Calculated properties

Crystal & Space group & Theory & Result \\
\hline
Li₂AlO(BO₃) & P2₁/c & DFT (r2SCAN) & mean electron effective mass 0.58 m_e \\
Cs₂US₄ & I4/mmm & r2SCAN shifted to the HSE06 gap+SOC & theoretical onset above band gap 0.03 eV; onset of direct absorption at 10 per μm 1.39 eV; direct absorption at 589 nm 12 per μm; efficiency of an ideal solar cell 0.5 μm thick by direct absorption 31.2 % \\
Y₂Cu₅Zn₅ & Pmmm & DFT (r2SCAN) & states at the Fermi level 0.50 per eV per atom \\
MnAsO₄ (manganese(III) arsenate) & P2₁/c & r2SCAN+U & elastic constant (C44) 61.1 GPa; elastic constant (C55) 51.5 GPa; elastic constant (C66) 38.3 GPa; elastic constant (C15) -19.7 GPa; elastic constant (C25) -15.8 GPa; elastic constant (C35) -34.9 GPa \\
ordered SrPt₃Ge₀.₅Si₀.₅ & C2/m & DFT (r2SCAN) & theoretical band gap with spin-orbit coupling 0.00 eV \\
Y3Al11 & Immm & DFT (r2SCAN) & permittivity at 633 nm (ε1) -7.0; permittivity at 633 nm (ε2) 33 \\
FeSc2S4 & Fd-3m & DFT (r2SCAN) & field gradient Vzz (Fe) 17.1 ×10²¹ V/m²; field gradient's asymmetry (Fe) 0.00; field gradient Vzz (Sc) 0.57 ×10²¹ V/m²; field gradient's asymmetry (Sc) 0.68; quadrupole coupling size (Sc) 3.02 MHz; highest NQR line (Sc) 0.616 MHz \\
Ba2Mg3Si4 & C2/m & DFT (r2SCAN) & shear modulus 42.4 GPa; Young's modulus 101 GPa; Poisson ratio 0.18; density 3.50 g/cm³; hydrostatic bulk modulus 53.1 GPa; universal anisotropy index 0.14 \\
La5ZnSn3 & P63/mcm & DFT (r2SCAN) & mean Bader charge (La) 1.22 e; mean Bader charge (Zn) -0.70 e; mean Bader charge (Sn) -1.80 e \\
Pt₂AuZn₅ & I4/mmm & DFT (r2SCAN) & states at the Fermi level 0.29 per eV per atom \\
Mn₃Ir & P6₃/mmc & DFT (r2SCAN) & interband ε2 (0.5 eV) 40; interband ε2 (0.75 eV) 46; interband ε2 (1 eV) 40; interband ε2 (1.25 eV) 32; interband ε2 (1.5 eV) 30; interband ε2 (2 eV) 24 \\
SrCuP2 & Cmcm & DFT (r2SCAN) & nearest neighbours (P–P) 2.38 Å; nearest neighbours (Cu–P) 2.40 Å; nearest neighbours (Sr–P) 3.08 Å \\